Computed values

1. rhombohedral BiAlO₃: TM calculated Eg^dir 2.870 eV
2. Sr₃AlPO₃ (P6₃/mmc, No. 194): optB86b-vdW calculated Eg^dir 0.861 eV
3. scheelite-type BaWO4 (I41/a): evGW0@r2SCAN calculated Eg^dir 7.552 eV
4. SrCu₂O₂ (strontium copper oxide) (I4₁/amd, No. 141), ε = +2% along [001], all other strain components zero: r2SCAN calculated Eg^dir 2.069 eV [lab value: unstrained SrCu2O2 (tetragonal, I41/amd): band gap = 3.3 eV (direct)]